Simulation summary

## TlFeBr₃ [Pnma, no. 62]
r2SCAN+U+rVV10 results
rms vibrational amplitude of Br in the a direction at 298 K: 0.135 Å
rms displacement of Br along the b axis at 298 K: 0.124 Å
square root of the c-axis mean-square displacement (MSD) of Br at 298 K: 0.128 Å

## monoclinic AlNbO₄
r2SCAN meta-GGA results
E above hull: 51 meV per atom
E_coh per atom: 6.60 eV/atom
mass density: 4.31 g/cc